Calculated properties

formula; symmetry; system; functional; remark; quadrupolar coupling constant χ of oxygen-17 [MHz]; atomic spin population (Voronoi partitioning) [electrons]
o-HfO2; Pca21; aluminum atom occupying a hafnium lattice site, charge 0, spin 1/2, about C1 symmetry, nucleus: O with 1 Al at 1.98 Å and 2 Hf at 2.04 to 2.15 Å, 2.45 Å from the atom with the most spin; r2SCAN on HSE06 geometries; "a lower, rearranged state exists; the electron may be partly the host's own"; -1.55; 0.138